We ran DFT (PBEsol) on NaZnAs (space group P4/nmm) (under biaxial strain of +2.25% in the (001) plane, other dimensions fixed) and found that its elastic strain energy is 5.898 meV/atom and its mean in-plane stress (negative in compression) is 2.280 GPa.